Simulation summary

defect chalcopyrite In$_2$ZnTe$_4$ | PBE | ΔE$_f$: -0.38 eV atom⁻¹